Calculated properties

Ge2 O6 Ti1 (#136), temperature: 300 by Boltzmann equation in PET-MAD, on a structure that the potential relaxed and DFT didn't -> mean lattice thermal conductivity κ_L at 300 K (BTE, machine learning potential) 19.82 W/m·K, highest principal lattice thermal conductivity at 300 K from the Peierls–Boltzmann equation with a machine-learned force field 23.92 W/m·K, lattice thermal conductivity along the least conductive direction at 300 K (BTE, machine-learned potential) 17.77 W/m·K, κ_L,max/κ_L,min at 300 K (MLIP, BTE) 1.35, average isotopically pure lattice thermal conductivity at 300 K (BTE, machine-learning potential) 20.25 W/m·K, mean relative phonon linewidth at 300 K (BTE, machine-learning potential) 1.52 %
Ga2 In1 N3 (#44), temperature: 300 by Boltzmann equation in PET-MAD, on a structure that the potential relaxed and DFT didn't -> mean lattice thermal conductivity κ_L at 300 K (BTE, machine learning potential) 77.13 W/m·K, highest principal lattice thermal conductivity at 300 K from the Peierls–Boltzmann equation with a machine-learned force field 95.09 W/m·K, lattice thermal conductivity along the least conductive direction at 300 K (BTE, machine-learned potential) 65.17 W/m·K, κ_L,max/κ_L,min at 300 K (MLIP, BTE) 1.46, average isotopically pure lattice thermal conductivity at 300 K (BTE, machine-learning potential) 84.07 W/m·K, mean relative phonon linewidth at 300 K (BTE, machine-learning potential) 0.24 %
Ga1 N1 O2 Zn2 (#156), temperature: 300 by Boltzmann equation in PET-MAD, on a structure that the potential relaxed and DFT didn't -> mean lattice thermal conductivity κ_L at 300 K (BTE, machine learning potential) 40.77 W/m·K, highest principal lattice thermal conductivity at 300 K from the Peierls–Boltzmann equation with a machine-learned force field 45.60 W/m·K, lattice thermal conductivity along the least conductive direction at 300 K (BTE, machine-learned potential) 31.12 W/m·K, κ_L,max/κ_L,min at 300 K (MLIP, BTE) 1.47, average isotopically pure lattice thermal conductivity at 300 K (BTE, machine-learning potential) 44.52 W/m·K, mean relative phonon linewidth at 300 K (BTE, machine-learning potential) 0.73 %
Al1 Be1 N1 O3 Si1 (#11), temperature: 300, grain: 20 by Boltzmann equation in PET-MAD, on a structure that the potential relaxed and DFT didn't -> mean lattice thermal conductivity κ_L at 300 K (BTE, machine learning potential) 77.77 W/m·K, highest principal lattice thermal conductivity at 300 K from the Peierls–Boltzmann equation with a machine-learned force field 123.44 W/m·K, lattice thermal conductivity along the least conductive direction at 300 K (BTE, machine-learned potential) 52.69 W/m·K, κ_L,max/κ_L,min at 300 K (MLIP, BTE) 2.34, average isotopically pure lattice thermal conductivity at 300 K (BTE, machine-learning potential) 78.46 W/m·K, mean relative phonon linewidth at 300 K (BTE, machine-learning potential) 0.40 %
MgB2C2 (Pnnm), temperature: 300 by Boltzmann equation in PET-MAD, on a structure that the potential relaxed and DFT didn't -> mean lattice thermal conductivity κ_L at 300 K (BTE, machine learning potential) 44.09 W/m·K, highest principal lattice thermal conductivity at 300 K from the Peierls–Boltzmann equation with a machine-learned force field 75.31 W/m·K, lattice thermal conductivity along the least conductive direction at 300 K (BTE, machine-learned potential) 12.36 W/m·K, κ_L,max/κ_L,min at 300 K (MLIP, BTE) 6.09, average isotopically pure lattice thermal conductivity at 300 K (BTE, machine-learning potential) 51.12 W/m·K, mean relative phonon linewidth at 300 K (BTE, machine-learning potential) 0.82 %
Al1 As4 Hg1 In1 Si1 (#82), temperature: 300, grain: 50 by Boltzmann equation in PET-MAD, on a structure that the potential relaxed and DFT didn't -> mean lattice thermal conductivity κ_L at 300 K (BTE, machine learning potential) 5.84 W/m·K, highest principal lattice thermal conductivity at 300 K from the Peierls–Boltzmann equation with a machine-learned force field 6.01 W/m·K, lattice thermal conductivity along the least conductive direction at 300 K (BTE, machine-learned potential) 5.49 W/m·K, κ_L,max/κ_L,min at 300 K (MLIP, BTE) 1.09, average isotopically pure lattice thermal conductivity at 300 K (BTE, machine-learning potential) 5.86 W/m·K, mean relative phonon linewidth at 300 K (BTE, machine-learning potential) 1.05 %
Be1 Ge3 O7 (#63), temperature: 300 by Boltzmann equation in PET-MAD, on a structure that the potential relaxed and DFT didn't -> mean lattice thermal conductivity κ_L at 300 K (BTE, machine learning potential) 26.92 W/m·K, highest principal lattice thermal conductivity at 300 K from the Peierls–Boltzmann equation with a machine-learned force field 42.26 W/m·K, lattice thermal conductivity along the least conductive direction at 300 K (BTE, machine-learned potential) 14.88 W/m·K, κ_L,max/κ_L,min at 300 K (MLIP, BTE) 2.84, average isotopically pure lattice thermal conductivity at 300 K (BTE, machine-learning potential) 28.20 W/m·K, mean relative phonon linewidth at 300 K (BTE, machine-learning potential) 1.03 %
Ca1 Mo3 O8 Zn1 (#186), temperature: 300 by Boltzmann equation in PET-MAD, on a structure that the potential relaxed and DFT didn't -> mean lattice thermal conductivity κ_L at 300 K (BTE, machine learning potential) 9.72 W/m·K, highest principal lattice thermal conductivity at 300 K from the Peierls–Boltzmann equation with a machine-learned force field 11.07 W/m·K, lattice thermal conductivity along the least conductive direction at 300 K (BTE, machine-learned potential) 7.02 W/m·K, κ_L,max/κ_L,min at 300 K (MLIP, BTE) 1.58, average isotopically pure lattice thermal conductivity at 300 K (BTE, machine-learning potential) 9.95 W/m·K, mean relative phonon linewidth at 300 K (BTE, machine-learning potential) 1.20 %
Al1 N1 O1 Zn1 (#25), temperature: 300, grain: 20 by Boltzmann equation in PET-MAD, on a structure that the potential relaxed and DFT didn't -> mean lattice thermal conductivity κ_L at 300 K (BTE, machine learning potential) 48.82 W/m·K, highest principal lattice thermal conductivity at 300 K from the Peierls–Boltzmann equation with a machine-learned force field 61.72 W/m·K, lattice thermal conductivity along the least conductive direction at 300 K (BTE, machine-learned potential) 33.50 W/m·K, κ_L,max/κ_L,min at 300 K (MLIP, BTE) 1.84, average isotopically pure lattice thermal conductivity at 300 K (BTE, machine-learning potential) 52.39 W/m·K, mean relative phonon linewidth at 300 K (BTE, machine-learning potential) 0.84 %
Cu2HgGeS4 (Pmn21), temperature: 300 by Boltzmann equation in PET-MAD, on a structure that the potential relaxed and DFT didn't -> mean lattice thermal conductivity κ_L at 300 K (BTE, machine learning potential) 1.50 W/m·K, highest principal lattice thermal conductivity at 300 K from the Peierls–Boltzmann equation with a machine-learned force field 1.67 W/m·K, lattice thermal conductivity along the least conductive direction at 300 K (BTE, machine-learned potential) 1.36 W/m·K, κ_L,max/κ_L,min at 300 K (MLIP, BTE) 1.22, average isotopically pure lattice thermal conductivity at 300 K (BTE, machine-learning potential) 1.51 W/m·K, mean relative phonon linewidth at 300 K (BTE, machine-learning potential) 3.39 %
C2 N4 Si5 (#36), temperature: 300, grain: 20 by Boltzmann equation in PET-MAD, on a structure that the potential relaxed and DFT didn't -> mean lattice thermal conductivity κ_L at 300 K (BTE, machine learning potential) 163.65 W/m·K, highest principal lattice thermal conductivity at 300 K from the Peierls–Boltzmann equation with a machine-learned force field 254.68 W/m·K, lattice thermal conductivity along the least conductive direction at 300 K (BTE, machine-learned potential) 88.20 W/m·K, κ_L,max/κ_L,min at 300 K (MLIP, BTE) 2.89, average isotopically pure lattice thermal conductivity at 300 K (BTE, machine-learning potential) 173.55 W/m·K, mean relative phonon linewidth at 300 K (BTE, machine-learning potential) 0.17 %
InS (Pnnm), temperature: 300 by Boltzmann equation in PET-MAD, on a structure that the potential relaxed and DFT didn't -> mean lattice thermal conductivity κ_L at 300 K (BTE, machine learning potential) 7.03 W/m·K, highest principal lattice thermal conductivity at 300 K from the Peierls–Boltzmann equation with a machine-learned force field 10.44 W/m·K, lattice thermal conductivity along the least conductive direction at 300 K (BTE, machine-learned potential) 3.55 W/m·K, κ_L,max/κ_L,min at 300 K (MLIP, BTE) 2.94, average isotopically pure lattice thermal conductivity at 300 K (BTE, machine-learning potential) 7.05 W/m·K, mean relative phonon linewidth at 300 K (BTE, machine-learning potential) 1.47 %